Computed values

AgBSe₂ [I4̄2d] by DFT-r2SCAN => electron effective mass 0.22 m_e
CdZn₂SSe₂ [I4̄m2], (100) surface plane, 6.0 Å thin film by DFT-PBEsol => calculated direct gap E_g,dir 1.619 eV
B19 MoRh, (001) surface plane, 9.6 Å thin film by HISS => workfunction 4.79 eV
MgVRuCo [F4̄3m], neutral missing Co atom (Va_{Co}), pure-element reservoirs, 32-atom supercell by r2SCAN+rVV10 => defect formation energy 2.22 eV
MgBeSe₂ [P3m1], (112̄0) surface plane, 11.6 Å thin film by DFT-r2SCAN => E_vac − E_VBM 6.05 eV
V₂TiO₅ [Cmcm], (001) surface plane, 9.7 Å thin film by DFT-HSE06 => electron affinity χ 2.92 eV
Hf₆InN [R3̄], substitutional P impurity at the N site (P_{N}), site fraction 1/4 by PET-MAD-S 1.6 (machine-learned potential) => substitutional energy 2.51 eV
palladium silicide [Fm3̄m], substitutional Ga impurity at the Si site (Ga_{Si}), site fraction 1/8 by PET-OMAD-S (machine-learned potential) => substitutional energy 0.30 eV
Ge₄SSe₃ [P2₁], substitutional Sb impurity at the Ge site (Sb_{Ge}) (site 4 of 4), site fraction 1/16 by SG4 (remark: doubtful: it includes the strain energy of another functional's geometry) => substitutional energy 0.59 eV
Rh₃Cu [R3̄m], (112̄0) surface plane, 13.3 Å thin film by DFT-PBEsol => workfunction 4.72 eV
Ag₂Cr₂SiS₆ [C2/m], (010) surface plane, 5.1 Å thin film by DFT-HSE06 (remark: not the ground state) => maximum local spin moment 3.233 μ_B
NiTeS [P3m1] by r2SCAN+D3(BJ) => volume 18.4 Å³/atom